Calculated properties

diamond-cubic Ge (Fd-3m), N on Ge's site next to interstitial F, at the measured lattice, charge 0, C1 but nearly Cs symmetry, local vibrational mode: the highest of 4, mainly a stretch of Ge-F
functional: r2SCAN
remark: the structure may be metastable in r2SCAN
isotopic shift in harmonic frequency on replacing the defect's ¹⁴N with ¹⁵N: -2.0 cm-1

wurtzite GaN (P63mc), Ca on Ga's site next to interstitial F, charge -2, Cs symmetry, local vibrational mode: the 6th highest of 8 found about its light atoms, in a phonon gap
functional: r2SCAN
remark: its lab check passed, but had no case like this; further local modes may be missing
harmonic wavenumber shift Δν for ¹⁵N-for-¹⁴N substitution at one nitrogen atom 2.40 Å from the defect's fluorine: -4.5 cm-1